DFT results

* SrMg4Ga2 [Cmmm, #65], (100)-oriented surface, 11.3 Å thick film: MS0 theoretical band gap 0.00 eV
* Ta3Se12I [P4/mnc]: HISS (remark: doubtful: the cell's symmetry or starting geometry may have kept it from a lower structure) theoretical band gap 0.80 eV
* CaHfV2O8 [I-4m2, #119], (100)-oriented surface, 10.5 Å thick film: mBEEF theoretical band gap 2.90 eV
* europium hydride bromide (EuHBr) [P4/nmm, #129]: HSE06 theoretical band gap 2.03 eV
* Ta2Mo [P-3m1, #164], (11-20)-oriented surface, 9.1 Å thick film: vdW-DF3-opt1 theoretical band gap 0.00 eV
* Hf2NbSnS8 [P2/m, #10]: HSE06+D3(BJ) theoretical band gap 0.00 eV
* Mg3Au4Zn [P4/mmm], (110) surface, 6.9 Å film: r2SCAN+SOC theoretical band gap 0.00 eV
* Ga2AlNAs2 [Cm], (010) surface, 5.6 Å film: HSE06 theoretical band gap 1.36 eV
* Cu2HfS3 [P21/m], (100) surface, 6.0 Å film: HSE12s+SOC theoretical band gap 1.83 eV
* Sr2PtAl [R3m, #160]: HSE06 theoretical band gap 0.00 eV
* YAgSn, thin (10-10)-oriented layer, roughly 8 Å in thickness, outermost Ag sites occupied by Au: HSE06 theoretical band gap 0.00 eV
* D019 WCo3: PBEsol+DMFT theoretical band gap 0.00 eV
* Sb7PS12 [Pm, #6]: rev-vdW-DF2 theoretical band gap 0.78 eV
* RbBS2 [R-3c, #167], (10-11)-oriented surface, 11.2 Å thick film: HISS+SOC theoretical band gap 4.00 eV
* NiAsS [Pca21], (100) surface, 8.4 Å film: PBEsol theoretical band gap 0.00 eV
* Ba3LaO4 [C2/m, #12], (010)-oriented surface, 3.8 Å thick film: HSE06 theoretical band gap 0.00 eV
* CrIrNi [P21/m], (010) surface, 8.3 Å film: TM theoretical band gap 0.00 eV
* TiRhCu [I4mm, #107], (110)-oriented surface, 6.7 Å thick film: PBEsol theoretical band gap 0.00 eV